Task: estimate the transition-state theory on ωB97M-V//r2SCAN+rVV10 with a CCSD(T) cluster correction result for the reaction H* + H* → H2(g) (recombinative desorption) at the two atoms of one dimer (Ge-H and Ge-H) on H-covered Si(001)-2×1, with its top layer of Ge (lateral cell area of 2.36 nm²) (remark: r2SCAN+rVV10 missed its lab check on barriers).
Answer: lg(k/s⁻¹) at 400 °C -4.9, lg(k/s⁻¹) at 600 °C -0.6, lg(k/s⁻¹) at 800 °C 2.1 and lg(k/s⁻¹) at 1000 °C 3.9

Q: What does transition-state theory on rev-vdW-DF2//r2SCAN+rVV10 give for the reaction O-Sn(NMe2)3* + H2O + H2O → O-Sn(NMe2)2(OH)* + HNMe2 + H2O (co-reactant's ligand exchange; following O-H* + Sn(NMe2)4 → O-Sn(NMe2)3* + HNMe2; the grafted Sn is bonded to one O of the surface) on OH-terminated α-cristobalite SiO2(101), 4.9 single SiOH/nm² (lateral cell area of 1.63 nm²) (remark: r2SCAN+rVV10 missed its lab check on barriers; the products lie above the transition state)?
A: The lg(k/s⁻¹), adsorbed state → TS, at 100 °C is 10.9, the lg(k/s⁻¹), adsorbed state → TS, at 200 °C is 11.0, the lg(k/s⁻¹), adsorbed state → TS, at 300 °C is 11.1 and the lg(k/s⁻¹), adsorbed state → TS, at 400 °C is 11.2.

Task: estimate the transition-state theory on rev-vdW-DF2//r2SCAN+rVV10 result for the reaction GeH4(g) → GeH3* + H* (dissociative adsorption) at two bonded surface atoms (bare Si and bare Si) on otherwise H-covered Si(110) (1.25 nm² cell) (remark: r2SCAN+rVV10 missed its lab check on barriers).
Answer: lg(k/s⁻¹), adsorbed state → TS, at 800 °C 10.0

Task: estimate the transition-state theory on HSE06-D3(BJ)//r2SCAN+rVV10 with a ωB97M-V cluster correction result for the reaction H* + H* → H2(g) (recombinative desorption) with one atom from each of two neighbouring top atoms that aren't dimerised (GeH-H and SnH-H) on H-terminated Ge(001)-(2×1) (lateral cell area of 2.56 nm²) (remark: r2SCAN+rVV10 missed its lab check on barriers; a lower path may exist).
Answer: lg(k/s⁻¹) at 300 °C -1.5, lg(k/s⁻¹) at 400 °C 0.8 and lg(k/s⁻¹) at 500 °C 2.5